tetragonal GeLaMn₂Si (I4mm, #107), biaxial ε_∥ = +1%, (001) plane
functional: PBEsol
DOS within ~0.2 eV of E_F: 0.636 states/eV per atom
spin polarization near E_F: -15.97 %
largest local magnetic moment (spin contribution): 1.907 μB
magnetocrystalline anisotropy per atom (positive favours an easy axis over an easy plane): 0.387 meV per atom
magnetocrystalline anisotropy energy density (positive for an easy axis): 3.627 MJ/m³
orbital part of the moment on the most strongly magnetic element: 0.028 μB

TaRu2Al5 (I4/mmm)
functional: SCAN+rVV10
remark: doubtful: it includes the strain energy of another functional's geometry
formation energy: -0.53 eV/atom

cubic PbPd₇ (Fm3̄m, #225), at a pressure of 8 GPa
functional: PBEsol
atomic volume: 14.9 Å³/atom

rhombohedral SSeV (R3̄m, #166), constrained to the TaSeS lattice
functional: rev-vdW-DF2
avg. NN distance r_NN: 2.451 Å
average distance from the V site to its 6 nearest neighbors: 2.452 Å

tetragonal PRe₃ (I4̄, #82)
functional: PBEsol
calculated density: 17.91 g/cm³
avg. NN distance r_NN: 2.402 Å
cell parameter a: 9.578 Å
unit cell dimension c: 4.768 Å
average first-shell bond length around the Re site: 2.739 Å

trigonal Mn₂Rh₃Sb (P3̄m1, #164), biaxial ε_∥ = +3%, (0001) plane
functional: PBEsol
DOS within ~0.2 eV of E_F: 0.598 states/eV per atom
spin polarization near E_F: -3.38 %
largest local magnetic moment (spin contribution): 3.815 μB
magnetocrystalline anisotropy per atom (positive favours an easy axis over an easy plane): -0.074 meV per atom
magnetocrystalline anisotropy energy density (positive for an easy axis): -0.785 MJ/m³
orbital part of the moment on the most strongly magnetic element: 0.019 μB

rhombohedral BiCsInNa (R3m, #160)
functional: HSEsol
calculated energy gap: 0.64 eV

TaNb2Ni2Al7 (Cm)
functional: SevenNet-l3i5 (machine-learned potential)
atomic volume: 15.0 Å³/atom

tetragonal AlCd₃Pt₄ (I4/mmm, #139), constrained to the Pt₄Zn₃Al lattice
functional: SevenNet-0 (machine-learned potential)
C44: 102.3 GPa
Poisson's ratio from the Hill-averaged bulk and shear moduli: 0.408
longitudinal wave velocity of the polycrystalline aggregate: 4.663 km/s
isotropic aggregate V_S: 1.842 km/s
Θ_D (elastic): 253.2 K

AuGaGeSe4 (I-4)
functional: vdW-DF-C09
Θ_D (elastic): 201.9 K

TiTa2SiC4 (R3m)
functional: r2SCAN
formation energy: -0.43 eV/atom

monoclinic Br₂COS (P2₁/c, #14)
functional: HSE06+D3(BJ)
remark: without LO-TO splitting
top zone-centre optical mode: 1867 cm^-1

tetragonal BaO₆SrTaZr (I4̄m2, #119)
functional: LDA
DOS within ~0.4 eV of E_F: 0.191 states/eV per atom

orthorhombic BiGa₂Sr₂ (Cmmm, #65)
functional: mBEEF
DOS within ~0.2 eV of E_F: 0.507 states/eV per atom

wolframite-type O₄WZn
functional: SOGGA11-X
calculated smallest direct gap: 6.506 eV

TiB (Pnma), +1.2% biaxial strain in the (010) plane
functional: r2SCAN
longest Ti–neighbour distance in the first coordination sphere: 2.588 Å
ε_⊥ (normal to the (010) plane): -0.302 %